{"compound": "tetragonal TiNbRu2", "space_group": "P4/mmm, tetragonal", "system": "(110) slab, thickness t = 6.6 Å", "method": "PBE", "calculated band gap [eV]": 0.0}
{"compound": "Ruddlesden-Popper Ba2PbO4", "space_group": "I4/mmm", "system": "(001) surface, 19.9 Å film", "method": "PBEsol", "mean distance to the nearest neighbour [Å]": 2.298, "distance between the film's outermost nuclei [Å]": 17.55, "shortest distance between two atoms [Å]": 2.129}
{"compound": "MnFeGe2", "space_group": "P21", "method": "PBEsol", "lattice constant a [Å]": 4.648, "lattice constant b [Å]": 4.656, "lattice constant c [Å]": 4.654, "density [g/cm³]": 8.443, "mean distance to the nearest neighbour [Å]": 2.367, "β of the conventional cell [°]": 90.27}
{"compound": "AuBr", "system": "iodine substitutional on bromine in a sheet, 1 in every 18 substituted", "method": "LDA", "remark": "doubtful", "ionization energy [eV]": 5.2}
{"compound": "monoclinic GaAl2P3", "space_group": "Cc, monoclinic", "system": "(010) slab, thickness t = 17.5 Å", "method": "PBE+D3(BJ)", "electron affinity [eV]": 4.4}
{"compound": "orthorhombic ordered Hf0.5Zr0.5O2", "space_group": "Pban, orthorhombic", "system": "neutral hafnium vacancy, 24-site supercell, all Δμ = 0 relative to the elemental phases", "method": "PBE", "formation energy [eV]": 16.1}
{"compound": "monoclinic Bi2Sb2Se3STe2", "space_group": "Pm, monoclinic", "system": "isolated sheet, 1-layer-thick film", "method": "PBE+D3", "remark": "doubtful", "ionization energy [eV]": 5.6}
{"compound": "orthorhombic Mn4Pt5Ni7", "space_group": "Cmm2, orthorhombic", "method": "PBEsol", "remark": "doubtful", "net magnetic moment [μB/atom]": 1.1}
{"compound": "trigonal SnSi5C6", "space_group": "P31m, trigonal", "method": "B3LYP", "calculated widest gap near the Fermi level [eV]": 4.054, "calculated gap between filled and empty levels [eV]": 4.054}
{"compound": "AgPdMn2As2", "space_group": "P-4m2", "system": "(001) surface, 6.5 Å film", "method": "PBEsol", "remark": "not the ground state", "surface energy [J/m2]": 0.7}
{"compound": "AuCd", "space_group": "R-3m", "system": "neutral Cd-on-Au antisite, 32-atom cell", "method": "PBEsol", "mean outward shift of the defect site's first shell of neighbours [Å]": 0.006, "largest shift of a host atom [Å]": 0.055}
{"compound": "Sb4Se3Te3", "space_group": "Pm", "system": "sheet, 1 layer", "method": "r2SCAN", "remark": "doubtful: it includes the strain energy of another functional's geometry", "formation energy [eV/atom]": -0.2}
{"compound": "orthorhombic TiGeSi", "space_group": "F222, orthorhombic", "method": "optB88-vdW", "remark": "doubtful: it includes the strain energy of another functional's geometry", "formation energy [eV/atom]": -0.4}
{"compound": "InAl2N3", "space_group": "Cm", "system": "C substituting for N (site 2 of 6), 1 in 18", "method": "r2SCAN+D3(BJ)", "remark": "doubtful: it includes the strain energy of another functional's geometry", "substitution energy [eV]": 4.4}
{"compound": "rock-salt ZrC", "space_group": "Fm-3m", "system": "Y substituting for Zr, 1 in 16", "method": "PBEsol", "density of states within about 0.4 eV of the Fermi level [states/eV per atom]": 0.168}
{"compound": "A7 Sb", "system": "(10-11) slab, thickness t = 10.8 Å", "method": "PET-OMAD-S (machine-learned potential)", "surface energy [J/m2]": 0.3}